AgAl (Pmmn), +1.2% biaxial strain in the (010) plane; PET-MAD-S 1.6 (machine-learned potential); strain-induced change in total energy 1.950 meV/atom; average in-plane stress (tensile positive) 1.503 GPa